Compound & Space group & System & Functional & Remark & Volume [Å³/atom] \\
\hline
In4N3P & Pm, #6 & - & HSE06 hybrid DFT & - & 17.7 \\
manganese aluminum & P4/mmm, #123 & under 10 GPa & r2SCAN meta-GGA & doubtful & 12.5 \\
CsRb2InBr3Cl & Pm & +1.6% biaxial strain in the (001) plane & DFT (PBEsol) & - & 39.6 \\
AlGaBaSe4 & P4/nbm, #125 & - & r2SCAN meta-GGA & - & 29.3 \\